thermal ALD of molybdenum films on the Mo(110) substrate by sequential exposures to [Mo(acac)3] and HCOOH (doses: 10 Pa for 2 s then 100 Pa for 10 s, with 5 s purges, acac: acetylacetonate) was studied in a mean-field microkinetic model on rev-vdW-DF2 (worse than guessing on published processes) (remark: this model missed its lab check; the precursor already loosens a ligand as it lands; the model has no sink for the precursor's carbon, so any that stays limits growth; saturation is unsure, as dense layers rebuild the surface; self-limited growth), where its net growth per cycle (GPC) of Mo at 400 °C equals 1.4 atoms/nm².
MoSi2 thermal ALD using MoI4 first, SiH4 second and H2 third, on the Mo/Si-terminated tetragonal MoSi2(110) substrate (doses: 10 Pa for 2 s then 100 Pa for 10 s then 100 Pa for 10 s, with 5 s purges) was studied in a mean-field microkinetic model on RPBE//rev-vdW-DF2 (worse than guessing on published processes) (remark: this model missed its lab check; growth from the precursor alone may be false; some by-products' volatility is assumed; unlimited, CVD-like growth from an endless supply of gas; the amount may depend on the film's assumed reach), where its net growth per cycle (GPC) of Mo at 400 °C equals 32 atoms/nm² and its net growth per cycle (GPC) of Si at 400 °C equals 65 atoms/nm².